First-principles data

DFT-PBE gives ordered HgS0.25Se0.375Te0.375 in Pm a ⟨dNN⟩ (Hg site, 4-fold coordination) of 2.755 angstrom. DFT-PBEsol predicts that MgHgZn2O4 in Cm has a ⟨dNN⟩ (Hg site, 4-fold coordination) of 2.229 angstrom. DFT-PBE predicts that ordered Mg0.25Cd0.5Hg0.25Te in Cm has a ⟨dNN⟩ (Hg site, 4-fold coordination) of 2.882 angstrom. DFT-PBE predicts that ordered Hg0.25Zn0.75Se0.25S0.25Te0.5 in Cm has a ⟨dNN⟩ (Hg site, 4-fold coordination) of 2.738 angstrom. DFT (r2SCAN) gives Cd6HgSeTe6 in Cm a ⟨dNN⟩ (Hg site, 4-fold coordination) of 2.838 angstrom. DFT-PBEsol gives ordered HgSe0.5Te0.5 in P2 a ⟨dNN⟩ (Hg site, 4-fold coordination) of 2.846 angstrom.